[r²SCAN, from the elastic constants] MgAlBO4 [Pnma]: longitudinal sound speed of a polycrystal = 9.95 km/s, shear sound speed of a polycrystal = 5.94 km/s, Debye temperature from the elastic constants = 947 K